Simulation summary

According to DFT (r2SCAN), Co2 Mo2 W1 (I4mm, No. 107) has a density of states within about 0.2 eV of the Fermi level of 0.518 states/eV per atom, a spin polarisation near the Fermi level of -43.48 % and a largest spin moment on one atom of 1.280 μB.

According to rigid-ion Morse (force field), MgTiSi2O7 (C2) (remark: without LO-TO splitting) has a top optical phonon of 977 cm⁻¹.